Calculated properties

Crystal  System  Method  Remark  Infrared intensity per cell for polarization perpendicular to the surface [km/mol]
α-cristobalite SiO2(101) with 4.9 single silanols per nm²  band of the umbrella of CH3 bonded to N (mixed with the antisymmetric deformation of CH3 bonded to N; 7 modes per cell) at the reacting site after the step Mg-O-H* + Hf(NMe2)4 → Mg-O-Hf(NMe2)3* + HNMe2 (earlier: MgCp2 binds at O-H and loses Cp as CpH, then H2O replaces the grafted group's Cp with OH, releasing CpH), 1.6 nm² cell  r2SCAN+rVV10  not checked against measurements; the product may have lower forms  3.5